the intermediate in the aqueous oxidation of the Si-Ge bond of SiH(GeH3)(OH)-GeH3 (a cluster model of SiGe) by H2O2 with HCl, 3 further explicit waters, etchant at 1 mol/L, its parts already together, multistep oxidation; at this point: adduct by B3LYP-D4/C-PCM -> Si–Ge_LG distance (LG: leaving group) 2.385 Å
gas-phase abstraction MoH2(EtCp)2 + CH3 → MoH2(cyclo[C(CHCH3)CHCHCHCH])(EtCp) + CH4 by ωB97M-V//ωB97X-D3(BJ) (remark: this method missed its lab check on transition metals' reaction enthalpies) -> ΔHr(T = 298 K) -62.9 kJ mol⁻¹, reaction Gibbs energy ΔrG at 100 °C and 1 bar -63.4 kJ mol⁻¹, reaction Gibbs energy ΔrG at 200 °C and 1 bar -63.4 kJ mol⁻¹, reaction Gibbs energy ΔrG at 300 °C and 1 bar -63.2 kJ mol⁻¹, reaction Gibbs energy ΔrG at 400 °C and 1 bar -63.0 kJ mol⁻¹
SiH2Cl2 adsorbed on Si-terminated C54-TiSi2(111) precovered with 3.9 (Cp) per nm², 1.82 nm² cell by RPBE//rev-vdW-DF2 (remark: the same calculation in rev-vdW-DF2 missed its lab check on clean surfaces; an adsorbed state may be short-lived; the layer has a lower arrangement that the search missed; the clean surface's cell may differ in width; it binds differently on the clean surface) -> ΔΔE_ads vs. clean surface (positive = weaker binding) -0.14 eV
gaseous VCp(OH), name: (cyclopentadienyl)(hydroxo)vanadium by G0W0@ωB97X-D3(BJ)//ωB97X-D3(BJ) (remark: not checked against measurements) -> IE of occupied level 1, numbered from the top with degenerate levels merged 7.2 eV, IE of occupied level 2, numbered from the top with degenerate levels merged 7.4 eV, IE of occupied level 3, numbered from the top with degenerate levels merged 9.1 eV, IE of occupied level 4, numbered from the top with degenerate levels merged 9.3 eV, IE of occupied level 5, numbered from the top with degenerate levels merged 11.1 eV, IE of occupied level 6, numbered from the top with degenerate levels merged 13.3 eV
TiC (Fm-3m), Na migration by the vacancy mechanism, on Ti's site, paired with a vacancy of Ti by r2SCAN (remark: not checked against measurements; a lower path may be missing; activation energies built on it missed their lab check) -> 3D migration barrier 4.72 eV, maximum saddle-point energy of the dopant-moving jumps, with the lowest dopant–vacancy pair as zero 4.72 eV
hydroxylated wurtzite ZnO(0001) surface with 5.6 OH per nm² in bridge sites, C atom (in C4H12InN2; bonded to 3 H and N; C-N 1.46 Å; one of 2 alike) of the adsorbed product of the step O-H* + In(NMe2)3 → O-In(NMe2)2* + HNMe2, coverage 0.92 per nm² by r2SCAN+rVV10 (remark: the slab has an unscreened polarization field; the product may have lower forms) -> smallest bonded C–H distance 1.09 Å, d_max(C–H) 1.10 Å, height above the topmost non-hydrogen atom of the adsorbate-free surface 1.4 Å
clean m-WO3(001) surface with an adsorbed W_4 cluster, lowest heaped or upright form by r2SCAN+rVV10 (remark: an atom lies within the surface) -> d_min(W-W) in the cluster 2.39 Å, closest contact with a surface O atom 1.84 Å, net Bader charge of the cluster 3.41 e, cluster-projected net spin moment, Hirshfeld scheme 0.1 Bohr magnetons, cluster adhesion energy referenced to the unrelaxed gas-phase cluster in its supported shape (positive means bound) 11.91 eV
OH-terminated amorphous Ta2O5 (4.7 OH nm⁻²), Ti atom (in C9H21O3Ti; bonded to 3 O, and to 3 O of the surface) of the adsorbed product of the step O-H* + Ti(OiPr)4 → O-Ti(OiPr)3* + iPrOH, coverage 0.79 per nm² by r2SCAN ΔSCF on r2SCAN+rVV10 geometries (remark: its lab check passed, but had no case like this; one small patch, and a learned potential made the glass; the surface is metastable, as it has a lower form; its calibration, in a metal, may not carry over; the product may have lower forms; less sure for a transition metal in a compound) -> Ti 2p3/2 core ionization energy (relative to the vacuum level of the surface with no adsorbate, calibrated using one experimental peak) 462.38 eV
reaction HI* → H* + I* on Ir(111) precovered with 2.5 Me-amd per nm², 1.61 nm² cell, Me-amd: N,N'-dimethylacetamidinate by rev-vdW-DF2 (remark: this method missed its lab check on clean surfaces' barriers; the saddle is mainly another motion than the bond's breaking) -> activation energy from the adsorbed reactant 0.25 eV, reverse activation energy relative to the separately adsorbed products 1.97 eV
β-silicon nitride (P6_3/m), vacancy–B complex (V(N)–B(Si)), on the N site with 3 Si neighbours at a mean 1.73 Å, net spin 0 μB at charge +2 and 1 μB at charge +1 by HISS (remark: one charge is never the lowest (negative U); such values missed their lab check) -> emission bandwidth at 0 K for electron capture by a center of charge +2 0.64 eV
gas-phase dissociative ionization e⁻ + Ti(NMe2)(OH) → Ti(OH) + NMe2⁺ (rearranged) + 2 e⁻ by CCSD(T)//ωB97X-D3(BJ) (remark: not checked against measurements; a ground state's spin is unsure) -> thermochemical onset at 0 K 9.63 eV
theta-aluminium oxide, Si–Hf complex (Si(Al)–Hf(Al)), in its lowest form at each charge by HSE06 (remark: not checked against measurements) -> lowest eigenvalue of the elastic dipole tensor in charge state 0 (positive for lattice expansion) 9.1 eV, P2 (q = 0), elastic dipole tensor eigenvalue with P1 ≤ P2 ≤ P3 (positive for expansion) 16.1 eV, elastic dipole tensor, max. principal value (q = 0, > 0 for expansion) 29.9 eV
Ni(CH3CH(CH2)CH3)(tmeda)Cl adsorbed on Al-terminated Ni2Al3(10-11), tmeda: tetramethylethylenediamine by rev-vdW-DF2 (remark: some starts fell apart, so it may be short-lived) -> r(Ni–N) within the adsorbate 2.07 Å, r(C–N) within the adsorbate 1.48 Å, r(Ni–Cl) within the adsorbate 2.52 Å
amorphous In-Ga-Zn oxide (In:Ga:Zn = 1:1:4), Zn atom (bonded to 4 O; 2.48 Å from the defect) at interstitial H (charge -1; as a hydroxyl; nearest metals Zn at 2.5 Å, In at 2.6 Å, Zn at 2.9 Å, In at 2.9 Å and Zn at 3.4 Å) by r2SCAN (remark: not checked against measurements; a learned potential made the glass; metals trap two of the electrons, and in HSE06 such forms are almost never as stable as charge +1; includes a lasting rearrangement of the glass; without the cell's charged background, about 0.2 eV higher per unit of positive charge; with the core hole its sign may differ) -> initial-state Zn 1s core-level shift (CLS) from the mean Zn binding energy in the defect-free film 0.42 eV, Zn 1s BE shift (initial state only, same atom, defective minus pristine) -0.13 eV
metal-ferroelectric-metal stack of (001)-oriented P4mm PbTiO3 and Ir(001) electrodes at zero bias, 16 cation planes thick, ending in TiO2 below and PbO above, fcc Ir strained to fit the film, abrupt single-domain model, polarized toward the top interface, planes counted from the interface that the polarization points away from by r2SCAN+rVV10 (remark: not checked against measurements) -> average Bader charge of the cations in cation plane 1 2.21 e, average Bader charge of the cations in cation plane 2 1.43 e, average Bader charge of the cations in cation plane 3 2.28 e, average Bader charge of the cations in cation plane 4 1.42 e, average Bader charge of the cations in cation plane 5 2.28 e, average Bader charge of the cations in cation plane 6 1.42 e
amorphous InGaZnO_x (In/Ga/Zn molar ratio 2/3/1), O atom (neighbours Ga at 1.86 Å (which has 4 O), Ga at 1.91 Å (4 O), In at 2.10 Å (5 O); 1.48 Å from the defect) at an O vacancy (charge +2; the missing O was bonded to 1 In and 2 Ga; nearest metals Ga at 1.9 Å, In at 2.0 Å, Ga at 2.2 Å, In at 2.9 Å and Ga at 3.6 Å), 1 eV broadening, energy scale calibrated to ZnO's measured peak by r2SCAN with a full core hole (remark: such values missed their lab check; a learned potential made the glass; includes a lasting rearrangement of the glass) -> X-ray absorption onset E_onset at the O K edge (0.25 Mb criterion) 532.43 eV, centre of gravity of the oxygen K-edge X-ray absorption spectrum over 528–548 eV 538.66 eV, oxygen K-edge absorption peak energy (1st of 4 peaks) 533.7 eV, O K-edge absorption peak energy (2nd of 4 peaks) 535.7 eV, position of the 3rd of 4 oxygen K-edge X-ray absorption peaks 540.6 eV, E_peak (O K-edge XAS, peak 4 of 4) 546.1 eV
low quartz (silicon dioxide), Li–Mg complex (Li(i)–Mg(Si)), charge 0, spin 1/2, about C1 symmetry, nucleus: Mg with 4 O at 1.83 to 1.99 Å and 1 Li at 2.60 Å, part of the defect, 1.99 Å from the atom with the most spin by DD-PBE0 on HSE06 geometries -> CQ(²⁵Mg) -16.6 MHz, Voronoi spin population of the atom -0.002 electrons
α-AlF3(01-12) at its fivefold-coordinated site, ligand transfer F* + AlCl(CH3)2 → Cl* + AlF(CH3)2, which hands Cl to a top Al atom (originally bonded to 5 F; already with 1 Cl in place of as many F), 1.92 nm² cell by r2SCAN+rVV10 (remark: not checked against measurements; other bonds change too; the ligand ends on another atom) -> net reaction energy including product desorption, relative to the separated reactants 0.28 eV
H-decorated B_C near the interface of SiO2 on 4H-SiC(11-20), 2.2 Å into the 4H-SiC from interface 1 by r2SCAN (remark: one site in one model; one charge is only metastable; the passivant doesn't stay bonded at the defect; the same calculation in HSE06 missed its lab check) -> position of the -1/-2 charge transition level relative to the valence-band maximum of 4H-SiC 3.10 eV
amorphous Ga-Zn-O with Ga:Zn = 1:2, O atom (neighbours Ga at 1.80 Å (which has 4 O), Zn at 1.91 Å (4 O), Zn at 1.92 Å (4 O)), defect-free, quenched sample 5 by HSE06 ΔSCF on r2SCAN geometries (remark: not checked against measurements; a learned potential made the glass) -> O 1s core-level binding energy shift relative to the O average in the defect-free film -0.77 eV
NiSi(010) surface step CH3CCH2(ad) → CH3CCH(ad) + H(ad) (Ni/Si-terminated, cell edges b < a < c) by harmonic transition-state theory on rev-vdW-DF2 (remark: this method missed its lab check on barriers) -> log10 k_fwd (s⁻¹) at 200 °C 7.6, log10 k_fwd (s⁻¹) at 300 °C 8.6, log10 k_fwd (s⁻¹) at 400 °C 9.3, common logarithm of the rate constant of the back reaction in s⁻¹ per site, at 300 °C and unit coverages 5.9
Cu substituting for Ni at the coincidence interface of Pnma NiSi(010) with Ta-terminated WC-type TaN(0001), substituting on the most compressed Ni site, one solute atom per 1.42 nm², matched at 5:19 surface cells, rotated by 7.4°, TaN strained by 3.5% and -3% by r2SCAN (remark: not checked against measurements; an idealized interface, with no sites tried inside the TaN) -> E_seg vs. substitutional solute in bulk NiSi (E_seg < 0: segregation favored) -0.44 eV
polar orthorhombic (Pca21) Hf0.5Zr0.5O2 with Ba on 6.25% of the cation sites and W on 6.25% of the cation sites, stress-free, one quasi-random Hf14Zr14Ba2W2O64 cell, single domain, axis 1 the long one and 3 along the polarization as counted from fluorite by HSE06 (remark: not checked against measurements) -> C11 179 GPa, C22 306 GPa, C33 332 GPa, C23 105 GPa, C13 51 GPa, C12 63 GPa
initially clean W(110) after adsorption of 10.6 S atoms per nm², removal of one surface atom as W(g), 0.85 nm² cell by r2SCAN+rVV10 (remark: not checked against measurements; an upper bound) -> ΔE_removal at the most favorable site found, with any ligands drawn from the surface 9.10 eV